r²SCAN predicts that interstitial O near the interface of SiO2 on 4H-SiC(11-20) (1.0 Å into the amorphous SiO2 from interface 2, bonded to 2 Si at charge +2, bonded to 2 Si at charge -2) (remark: one site in one model; its rebonding leaves an atom further out short of a bond; the same calculation in HSE06 missed its lab check) has a thermodynamic charge-state transition energy (0/-2) measured from the valence band top of 4H-SiC of 1.96 eV. rev-vdW-DF2 gives the reaction NH3* + O* → NH2* + OH* on the Rh(100) surface (remark: this method missed its lab check; the barrier may be too low, as DFT didn't follow the whole path) a transition-state energy relative to the separately adsorbed reactants of 0.51 eV. r²SCAN gives Pt on Ag's site next to a vacancy of Ag in Ag (Fm-3m) (in the lowest form on its migration path) (remark: a rival form or path lies close; the same calculation in PBEsol missed its lab check) a lowest eigenvalue of the elastic dipole tensor (positive for lattice expansion) of -5.7 eV, a middle principal value of the elastic dipole tensor Pij (positive = expands the crystal) of -5.4 eV and a largest principal value of the elastic dipole tensor (positive for lattice expansion) of -5.4 eV. B3LYP-D4/C-PCM predicts that the third transition state in the aqueous cleavage of the Si-O bond of SiF3-OTi(OH)3 (a cluster model of a silicate of Ti) by HF (3 further explicit waters, etchant at 1 mol/L, associative path; at this point: Si-O forms) has a Si–O_LG distance (LG: leaving group) of 1.712 angstrom, an imaginary frequency magnitude of 71 1/cm, a forming Si–O bond distance of 2.947 angstrom and a forming bond–leaving group bond angle of 73 degrees. harmonic transition-state theory on optB88-vdW//rev-vdW-DF2 predicts that the reaction H2O2* → 2 OH* on Ir(111) precovered with 9.7 O per nm² (1.03 nm² cell) (remark: the same calculation in rev-vdW-DF2 missed its lab check on clean surfaces' barriers; a structure isn't fully relaxed; the layer rearranges into a higher form than its reference, and a lower one may exist; the search may have missed a lower arrangement of the layer; any barrier to entering the layer is left out) has a base-10 logarithm of the reaction probability per incident gas molecule at 300 °C, if not blocked by the layer of -1.7. HSE06 gives a P vacancy near the interface of Al2O3 on In-terminated InP(001) (2.0 Å into the InP from interface 1, the upper cation-terminated (001) face of InP against Al2O3, at a site bonded to 4 In) (remark: one site in one model; one charge is only metastable; includes a wider rearrangement of the stack; this method missed its lab check; includes rebonding) a vertical charge transition level above the InP VBM (charge +2 → +1) of 1.03 eV, a Franck-Condon relaxation energy in charge state +1 after the vertical transition from +2 of 1.64 eV and a mass-weighted distortion ΔQ (+2/+1) of 31.9 amu^½ Å. r2SCAN+rVV10//rev-vdW-DF2 gives N2 adsorbed on Mo(110) precovered with 2.7 CH2CHCH2 per nm² (1.12 nm² cell) (remark: the same calculation in rev-vdW-DF2 missed its lab check on clean surfaces) a chemisorption or physisorption energy (negative if bound) of -1.90 eV and a weakening of adsorption relative to the clean surface (positive if weaker) of -0.10 eV. harmonic transition-state theory on rev-vdW-DF2 predicts that SiH(CH3)3* → SiH(CH3)2* + CH3* on ruthenium(0001) with a preadsorbed acac layer of 2.5 acac per nm² (1.59 nm² cell, acac: acetylacetonate) (remark: this method missed its lab check on clean surfaces' barriers; the saddle has no imaginary mode on a rigid slab; DFT didn't follow the whole path; an earlier saddle may be higher; may be too fast, as any rise to the separated fragments isn't counted) has a log10(k1/s⁻¹), forward step, T = 200 °C of 2.8, a log10(k1/s⁻¹), forward step, T = 300 °C of 4.0 and a log10(k1/s⁻¹), forward step, T = 400 °C of 4.8. rev-vdW-DF2 gives the reaction SiF2N(CH3)2* → N(CH3)2* + SiF2* on Si/Ti-terminated C54-TiSi2(131) (axes a < b < c) (remark: not checked against measurements) a reaction energy E_rxn, non-interacting separate adsorbates of 0.27 eV. HSE06 on r2SCAN+rVV10 geometries predicts that Hf0.75Zr0.25O2 (polar orthorhombic Pca2₁) doped with Ca on 6.25% of the cation sublattice and charge-balanced by vacancies on 3.12% of O sites (σ = 0, Hf23Zr7Ca2O62 SQS (one configuration), homogeneous P reversal through Pbcm, O anions traversing the metal planes) (remark: not checked against measurements) has a ΔEsw (switching barrier) of 172.6 meV per formula unit. r2SCAN ΔSCF on r2SCAN+rVV10 geometries predicts that an O atom (in HO4Ru; bonded to Ru, and to Si of the surface; O-Ru 2.05 Å, O-surface Si 1.61 Å; one of 2 alike) of reacted RuO4 (split into HO3Ru (with H from the slab, on Si) and O (on Si)) on hydrogen-terminated silicon (110) with one hydrogen atom on each outermost silicon atom (coverage 0.80 × 10¹⁴ cm⁻²) (remark: its lab check passed, but had no case like this; other products may be lower) has an O 1s BE (vs. E_vac of the adsorbate-free surface, one-point calibration to experiment) of 534.00 eV. HSE06 on r2SCAN geometries gives a Ga atom (with a share of the trapped electrons; neighbours O at 1.98, 1.98 and 2.12 Å; nearest metal Ga at 3.11 Å; 2.49 Å from the defect) at interstitial H (charge -1; as a hydroxyl; nearest metals Zn at 2.5 Å, Ga at 2.5 Å, Zn at 2.6 Å, Ga at 2.7 Å and Zn at 2.8 Å) in amorphous Ga-Zn mixed oxide with a molar Ga-to-Zn ratio of 1:2 (remark: such values missed their lab check; a learned potential made the glass; it may ionize in a larger cell; metals trap two of the electrons, and in HSE06 such forms are almost never as stable as charge +1; the sign means little, as η is near 1) a ⁷¹Ga quadrupolar coupling constant C_Q of -20.6 MHz and an asymmetry parameter η of the electric field gradient tensor of 0.97. rev-vdW-DF2//r2SCAN+rVV10 predicts that the reaction Mg* + 2 HCl(g) + PEt3(g) → Mg vacancy holding 2 H + MgCl2(PEt3)(g) at a top Mg atom (originally bonded to 5 O) on pristine MgO(100) surface (1.41 nm^2 surface supercell) (remark: not checked against measurements) has a total reaction energy per atom removed of -0.13 eV. RPBE//r2SCAN+rVV10 gives the ligand transfer F* + GeCl4 → Cl* + GeFCl3, which hands Cl to a top Al atom (originally bonded to 2 O and 2 F) on amorphous Al2O3 surface with an F coverage of 7.2 nm⁻² (1.11 nm^2 surface supercell) (remark: not checked against measurements; one patch of a glass that a learned potential made; the surface is metastable, as it has a lower form) a reactant adsorption energy before reaction (negative means binding) of 0.21 eV, an E_rxn, isolated reactants to isolated products of 0.38 eV, an energy of reaction from the isolated reactants to the adsorbed products, without desorption of 0.67 eV and a desorption energy of the product molecule of -0.29 eV. PBEsol on rescaled r2SCAN geometries predicts that (111) cleavage with Pd replacing Co atoms at the fracture plane in CoSi2 (#225) (fluorite-type structure, 2.05 Pd per nm² (1 per 4 primitive surface cells), charge-neutral cell, cleaved between atomic planes 1.53 Å apart, Si-terminated on both sides) (remark: not checked against measurements) has a segregation energy per Pd atom from the bulk to the relaxed fracture surface (negative for an embrittler) of -0.62 eV, a relative shift of the relaxed separation work from the pure-crystal value of -5.9 % and a relaxed work of separation W_sep (both surfaces combined) of 3.22 J/m2. HSE06 on r2SCAN+rVV10 geometries predicts that a 6-layer stack of WSe2 in AbA CaC AbA BcB CaC AbA stacking (sites lettered from the bottom, anions in capitals) (remark: not checked against measurements) has a computed bandgap of 1.6 eV. r2SCAN+rVV10 with HSE06 band edges predicts that the Pt_i defect in ordered Mg0.75Cd0.25Te (#215) (chemically ordered alloy) (remark: a lower state may be missing; spin-orbit coupling matters here, and is left out; less sure for a partly filled d or f shell; a charge may not be stable; the host's gap may be too narrow) has a (2+/1+) double donor level above the valence band of 0.07 eV, a (2+/1+) double donor level below the conduction band of 2.69 eV, a (0/1-) acceptor level above the valence band of 2.65 eV, a (0/1-) acceptor level below the conduction band of 0.10 eV, a (1-/2-) double acceptor level above the valence band of 2.67 eV and a (1-/2-) double acceptor level below the conduction band of 0.09 eV. r²SCAN predicts that one extra Pd atom in RuSi (#221) (having replaced one Si by kick-out, that Si pushed off its site) has a magnetic moment on the Pd atom of 0 μB, a trace of the relaxation volume tensor of 28.4 Å^3, a minimum Pd-Si distance of 2.57 angstrom and a minimum Pd-Ru distance of 2.65 angstrom. PBEsol gives interstitial Mo diffusion in HfO4Si (#141) (path: the lowest for long-range travel along one line, charge +2) (remark: the supercell may bias an open shell's anisotropy; not checked against measurements) a rate of change of the diffusion barrier with equibiaxial tensile strain in the (001) plane of -121 meV/%, a (∂Em/∂ε)_min over orientations, uniaxial stress along [100], tension positive of -71 meV/% and a largest (most positive) strain coefficient of the migration energy among orientations, under uniaxial tension along [100] of -44 meV/%. r2SCAN+rVV10//rev-vdW-DF2 predicts that Al(hfac)Cl2 adsorbed on Al/Cu-terminated θ-CuAl2(101) (hfac: hexafluoroacetylacetonate) (remark: the same calculation in rev-vdW-DF2 missed its lab check; the surface itself rearranges) has a chemisorption or physisorption energy (negative if bound) of -1.74 eV and an E_form (ref. Al(s), HCl(g), H2O(g), CH4(g), HF(g), H2(g)) of 4.63 eV. LAK on r2SCAN geometries gives a Zn atom (bonded to 3 O and 1 H; to 4 O without the defect; 1.80 Å from the defect) at an O vacancy holding two H (charge +2; as one H on metal and a hydroxyl; the missing O was bonded to 1 In, 1 Ga and 2 Zn; nearest metals Ga at 1.9 Å, Zn at 2.0 Å, In at 2.6 Å, Ga at 3.3 Å and Zn at 3.5 Å) in amorphous phase of In-Ga-Zn-O with 1:1:4 cation stoichiometry (remark: such values missed their lab check; a learned potential made the glass; the structure isn't a minimum in HSE06) a QCC C_Q for Zn-67 of -21.5 MHz. r²SCAN predicts that yttrium on hafnium's site in a stack of monoclinic HfO2(010) sandwiched between TiN(001) electrodes with 7.5 more oxygen atoms per nm² (N = 9.4×10¹³ cm⁻², m-HfO2 site coordinated to 7 O, 3.1 Å from the electrode's outermost plane at interface 1) (remark: one site in one model; includes a wider rearrangement of the stack; not checked against measurements) has a ΔHf at the metal electrode's Fermi level, hcp Y and hcp Hf references of 0.62 eV. r2SCAN with half a core hole gives an O atom (neighbours Zn at 1.88 Å (which has 4 O), In at 2.09 Å (5 O), In at 2.13 Å (6 O); 3.49 Å from the defect) at an O vacancy (charge +2; the missing O was bonded to 3 In; nearest metals In at 2.1 Å, In at 2.5 Å, In at 2.8 Å, Zn at 3.0 Å and Zn at 3.3 Å) in amorphous In-Zn oxide (In:Zn = 2:1) (remark: such values missed their lab check; a learned potential made the glass; includes a lasting rearrangement of the glass) an O K-edge NEXAFS onset shift referenced to the same atom without the defect of -0.44 eV and a change in oxygen K-edge X-ray absorption centroid energy from that of the same atom without the defect of -0.16 eV. r2SCAN on HSE06 geometries gives the (Mg_Ga + H_i) complex in zinc blende AsGa (charge -1, spin 1/2, about Cs symmetry, nucleus: Ga with 4 As at 2.41 to 2.47 Å, 4.86 Å from the atom with the most spin) (remark: this charge is never the stable one; not fully relaxed; the isotropic part lacks core polarization; in a test radical the isotropic part was over 25% off the all-electron value) an A_iso(⁶⁹Ga) of 213 MHz and an axial hyperfine coupling constant b of ⁶⁹Ga (with A∥ = a + 2b) of 5.68 MHz. rev-vdW-DF2 with spin-orbit coupling predicts that a 4-layer stack of WSi2N4 in AbBcBbA CaAbAaC AbBcBbA BcCaCcB stacking (stacking written from the bottom layer up, anion sites capitalized) (remark: not checked against measurements) has an avg. ESP at layer 2 atoms minus avg. ESP at layer 1 atoms (bottom-up numbering) of -132.3 mV, an avg. ESP at layer 3 atoms minus avg. ESP at layer 2 atoms (bottom-up numbering) of 136.4 mV and an avg. ESP at layer 4 atoms minus avg. ESP at layer 3 atoms (bottom-up numbering) of 135.6 mV. LAK on r2SCAN geometries gives an H atom (neighbours Ga at 1.57 Å (which has 3 O), Ga at 2.03 Å (3 O); nearest O at 2.50 and 2.59 Å) at an O vacancy holding one H (charge -1; as H on metal; the missing O was bonded to 3 Ga; nearest metals Ga at 1.4 Å, Ga at 1.9 Å, Ga at 2.0 Å, Ga at 3.2 Å and Ga at 3.5 Å) in amorphous In-Ga mixed oxide with a molar In-to-Ga ratio of 1:5 (remark: such values missed their lab check, which had only other elements; a learned potential made the glass; metals trap two of the electrons, and in HSE06 such forms are almost never as stable as charge +1) a ²H quadrupole coupling constant C_Q of 0.073 MHz and an asymmetry parameter η of the electric field gradient tensor of 0.36. B2GP-PLYP-D3(BJ)//ωB97X-D3(BJ) predicts that the gas-phase dissociative ionization e⁻ + Si(NMe2)2 → Si(NMe2) + NMe2⁺ (rearranged) + 2 e⁻ (remark: not checked against measurements) has a thermochemical threshold at 0 K of 9.25 eV. r2SCAN on HSE06 geometries predicts that vanadium (V, which isn't a vacancy) on Zr's site in monoclinic ZrO2 (P21/c) (charge +2, spin 1/2, about C1 symmetry, nucleus: Zr with 7 O at 2.01 to 2.32 Å, 2.15 Å from the atom with the most spin) (remark: not checked against measurements; a lower, rearranged state exists) has a CQ(⁹¹Zr) of -25.8 MHz. LAK on r2SCAN geometries predicts that an O atom (bonded to 3 In; 3.37 Å from the defect) at an O vacancy (charge 0; the missing O was bonded to 3 In; nearest metals In at 1.5 Å, In at 1.9 Å, In at 2.7 Å, In at 2.8 Å and Zn at 2.9 Å) in amorphous In-Zn mixed oxide with a molar In-to-Zn ratio of 5:1 (remark: such values missed their lab check; a learned potential made the glass) has a C_Q (e²qQ/h) of ¹⁷O of 4.45 MHz. DD-r2SCAN predicts that the (Mn_Ga + Li_i) complex in wurtzite GaN (lowest-energy configuration for each charge state) (remark: not checked against measurements) has a lowest eigenvalue of the elastic dipole tensor in charge state 0 (positive for lattice expansion) of 9.7 eV, an intermediate principal elastic dipole component, charge 0 (sign convention: positive = expansive) of 10.8 eV and a largest eigenvalue of the defect force-dipole tensor at charge 0 (positive when the defect expands the lattice) of 12.2 eV. HSE06 predicts that the V_Be defect in wurtzite BeO (#186) (N↑ − N↓ equivalent to 1 μB at q = -1 and 0 μB at q = -2) (remark: the carrier changes its orbital on the way; such barriers missed their lab check, and real ones can be far lower) has a nonradiative hole capture barrier in the Marcus approximation, charge state -2 before capture of 0.36 eV. PBEsol gives the band of the Ge-S stretch of SH bonded to Ge (2 modes per cell) at the reacting site before the step S-H* + SiMe3(NMe2) → S-SiMe3* + HNMe2 on Ge(100)-(2×1):H,SH (one of each per dimer, SH at the same end of every dimer in a row) (supercell cross-section 1.3 nm²) a mean bond distance of the stretching bonds of 2.259 angstrom.